Computed values

[rev-vdW-DF2] AsOF in Pnma, #62: energy relative to the P21 structure = 26.31 meV/atom